[DFT-r2SCAN] Sc2CuAu (P4/mmm): L* (CIELAB colour) = 67, CIE a* = 11, CIELAB b* (+ yellow, − blue) = 12, CIE 1976 a,b chroma = 16
[DFT-r2SCAN] Zr₄InGe (#124): L* (CIELAB colour) = 76, CIE a* = -1, CIELAB b* (+ yellow, − blue) = 5, CIE 1976 a,b chroma = 5